Simulation summary

r2SCAN with HSE06 band edges gives Si at the vanadium position (Si(V)) in monoclinic AlVO4 [C2/m, no. 12] (remark: further charges may be stable) a FWHM at 300 K of the luminescence from electron capture by a centre of charge 0 of 0.69 eV.
HSE predicts that interstitial S in HgCdS2 [Pna21] (remark: further charges may be stable) has a trap level Et − Ev (0/2+) of 0.57 eV and a trap depth Ec − Et (0/2+) of 0.76 eV.